Calculated properties

r²SCAN predicts that RhPtSb2 in Pnnm has a formation energy per atom of -0.5 eV atom⁻¹. PET-OMat, by classical dynamics gives Zr4Mn3Fe3Ni2 in P-6m2 (element: Mn, temperature: 1200, vacancies: 2) (remark: an upper limit) a log₁₀ D_tr of Mn (or upper bound) at 1200 K for a vacancy fraction of 2% on its sublattice (universal-potential MD) of -8.04 cm²/s. r²SCAN gives a neutral Sc vacancy in ScPt3 in R-3m a total magnetic moment change ΔM upon vacancy formation of 0.00 Bohr magnetons. r²SCAN+U+rVV10 gives CsMoTcO7 in Pnnm a magnetization M of 0.0 μB per atom. r²SCAN predicts that TbIr2P in Pnma has a formation energy per atom of -0.9 eV atom⁻¹. r²SCAN predicts that the NaCaNd3GeS4(010) surface in Cm (remark: 4f levels left out) has a valence band maximum below the vacuum level of 3.6 eV. r²SCAN+rVV10 predicts that BPSeS2 in P-1 has a magnetization M of 0.0 μB per atom. HSE predicts that LaHfTaO6 in Pna21 has an atomic volume of 13 Å³/atom. HSEsol predicts that SrHfF6 in Fm-3m has a calculated energy band gap of 9.4 eV. r²SCAN+rVV10 gives IrOsSbTeSeS in P21 a calculated energy band gap of 0.3 eV. r²SCAN predicts that the TiP2(101) surface in I4/mcm has an electron work function of 4.8 eV. r²SCAN predicts that Li2CoN in P4/mmm has a volumetric mass density of 2.50 g/cm³, a decomposition energy ΔE_d (compound minus competing phases) of 34 meV per atom and an E_coh of 3.51 eV atom⁻¹.